Calculated properties

Q: What does optB86b-vdW give for rhombohedral Ba2PdS (R-3m)?
A: The calculated VBM–CBM gap is 0.85 eV.

Task: estimate the DFT (PBEsol) result for monoclinic La2Mo2C3 (C2/m).
Answer: volume per atom 16.0 Å3/atom

Q: What does DSH give for PbZn2O3 (Immm)?
A: The calculated E_g^dir is 3.306 eV.

Q: What does r2SCAN meta-GGA give for monoclinic ordered Mg0.4Cd0.4Zn0.2O (Cm) (remark: doubtful)?
A: The directionally averaged hole effective mass (harmonic mean) is 0.824 m₀.

Q: What does r2SCAN-L give for cubic ZnCu4In (F-43m) (remark: doubtful: it includes the strain energy of another functional's geometry)?
A: The enthalpy of formation is 0.02 eV/atom.

Task: estimate the MACE-MPA-0 (machine-learned potential) result for In4GeS3 (I4/mmm).
Answer: volume per atom 22.6 Å3/atom

Task: estimate the GW (G0W0 from PBE) result for orthorhombic Sc4N2Te3 (Pnma) ([100] axis strained uniaxially by +3%).
Answer: calculated E_g^dir 2.008 eV

Task: estimate the r2SCAN meta-GGA result for Sr3Pd (P6322).
Answer: volume per atom 43.3 Å3/atom

Task: estimate the vdW-DF2 result for La3TiSb5 (P63/mcm) (remark: doubtful).
Answer: DOS near E_F (about ±0.4 eV) 0.454 states/eV per atom

Task: estimate the WC result for tetragonal TaFe6Zn (P4/mmm).
Answer: DOS near E_F (about ±0.2 eV) 0.810 states/eV per atom, spin polarisation in the vicinity of the Fermi level -10.19 % and maximum spin magnetic moment on a single atom 2.093 Bohr magnetons

Task: estimate the HSE06 hybrid DFT result for orthorhombic BaAg2SiO3Se (Cmm2).
Answer: calculated VBM–CBM gap 1.34 eV

Task: estimate the HSE06 hybrid DFT result for monoclinic Co2Cu3Ni3 (Pm) (remark: doubtful: it includes the strain energy of another functional's geometry).
Answer: enthalpy of formation 0.01 eV/atom

Q: What does r2SCAN+D3(BJ) give for monoclinic HfTeSe4 (C2/m)?
A: The electron effective mass is 0.15 m₀.

Task: estimate the HSE06 hybrid DFT result for trigonal FrLi3S2 (P-3m1).
Answer: electron effective mass 0.40 m₀

Q: What does PET-OMat-S (machine-learned potential) give for orthorhombic MgIn2GaSn2 (Ibam)?
A: The enthalpy of formation is -0.02 eV/atom.

Q: What does r2SCAN meta-GGA give for titanite-type CaGe2O5 (C2/c) (biaxially strained by -1.2% in the (100) plane)?
A: The electron effective mass is 0.36 m₀.